* AlAu2Ce (Fm-3m): PBEsol (remark: doubtful: the cell is unstable against strain in DFT) elastic constant C11 138.7 GPa, elastic constant C12 94.73 GPa, elastic constant C44 -17.95 GPa
* LaYGe2 (Amm2): r2SCAN resistivity at 300 K 59.7 μΩ cm
* PbVMg (P4/nmm), under an applied pressure of 4 GPa: PBEsol volume 18.9 Å³/atom
* GaTlCu2Se4 (I-4): r2SCAN volume 23.7 Å³/atom
* Rb2SnCl2Br4 (C2/m): r2SCAN mean distance from the Sn site to its 6 nearest neighbours 2.566 Å
* Ba2Cd2As2O (I4/mmm): r2SCAN elastic constant C33 75.96 GPa, elastic constant C44 15.25 GPa, Poisson's ratio (Hill average) 0.281, longitudinal speed of sound in a polycrystal 3.614 km/s, transverse speed of sound in a polycrystal 1.993 km/s, elastic Debye temperature 223.7 K
* NbYO4 (I41/amd), applied [100]–[001] shear of +1.5%: r2SCAN energy relative to the unstrained cell 0.340 meV/atom, shear stress 0.502 GPa
* IrRhCdIn (F-43m): HSE06 lowest optical phonon at the zone centre (negative if imaginary) 140.1 cm⁻¹